gaseous V(C9H18N)4 (C9H18N has SMILES CC(C)(C)C(=[N-])C(C)(C)C) (from the crystal with space group Pnna, 4 formula units per primitive cell) was studied in r2SCAN on an unrelaxed geometry taken from a crystal, where its energy gap E(S = 3/2) − E(S = 1/2) equals 231 kJ/mol.